{"formula": "OH/H-terminated GaN(10-10) (one OH on each top-layer Ga, one H on each top-layer N)", "case": "surface Ga atom (bonded to 3 N, and to Cl of the adsorbate; 1.7 Å below the adsorbate-free surface's top heavy atom) beside reacted SiMe3Cl (split into C3H10OSi (with OH from the slab, with no bond to the surface) and Cl (on Ga)), 1.01 nm⁻² coverage", "xc": "r²SCAN+rVV10", "remark": "other products may be lower", "smallest bond length d(Ga–N) [Å]": 1.93, "longest Ga–N bond [Å]": 1.94, "distance from surface Ga to the bonded Cl atom of the adsorbate [Å]": 2.19}